DFT results

1. GaN, (Sc_Ga–Mn_Ga) defect complex, charge 0, spin 2, about Cs symmetry, nucleus: Sc with 4 N at 2.05 to 2.09 Å, part of the defect, 3.17 Å from the atom with the most spin: PBEsol on HSE06 geometries (remark: not checked against measurements) eQV_zz/h at the ⁴⁵Sc nucleus -5.44 MHz
2. MgO, (V_Mg–Sc_Mg) defect complex, charge +2, spin 3/2, about C2v symmetry, nucleus: Sc with 6 O at 2.05 to 2.17 Å, part of the defect, 3.57 Å from the atom with the most spin: DFT-HSE06 (remark: not checked against measurements) eQV_zz/h at the ⁴⁵Sc nucleus 6.70 MHz, electric field gradient asymmetry parameter 0.84
3. wurtzite AlN (P63mc), Sc on Al's site next to a vacancy of N, charge -1, spin 1, about Cs symmetry, nucleus: Sc with 3 N at 2.11 to 2.16 Å, part of the defect and with the most spin: DFT-HSE06 (remark: not checked against measurements) eQV_zz/h at the ⁴⁵Sc nucleus 12.5 MHz, electric field gradient asymmetry parameter 0.63
4. HfZrO4 (No. 7), (Sc_Hf–Al_Hf) defect complex, polar orthorhombic phase, Hf and Zr in alternate (001) planes, charge -1, spin 1/2, about C1 symmetry, nucleus: Sc with 7 O at 2.04 to 2.58 Å, part of the defect, 2.58 Å from the atom with the most spin: PBEsol on HSE06 geometries (remark: not checked against measurements; this charge is never the stable one) eQV_zz/h at the ⁴⁵Sc nucleus -17.9 MHz
5. 4H-SiC, (Sc_Si–Sc_Si) defect complex, 4H polytype, charge -1, spin 1/2, on the quasi-cubic site of Si and the quasi-cubic site of Si, about C1 symmetry, nucleus: Sc with 4 C at 2.09 to 2.13 Å, part of the defect, 2.12 Å from the atom with the most spin: PBEsol on HSE06 geometries (remark: not checked against measurements; the sign means little, as η is near 1) eQV_zz/h at the ⁴⁵Sc nucleus -11.6 MHz